Calculated properties

| Crystal | Case | Functional | Remark | Shortest B-Al distance from the solute [Å] | Shortest B-Ti distance from the solute [Å] | Shortest B-Sc distance from the solute [Å] | Voronoi volume of the B solute [Å³] |
|---|---|---|---|---|---|---|---|
| boron incorporated interstitially at the coincidence phase boundary between (111)-oriented Al<sub>3</sub>Sc and (0001)-oriented titanium | energetically preferred site, coverage of one solute per 0.87 nm², surface cells matched 1:4, misorientation 0°, Ti in-plane strains -1.6% and -1.6% | DFT (r2SCAN) | an idealized interface, with no sites tried inside the Ti | 2.12 | 2.12 | 2.27 | 10.0 |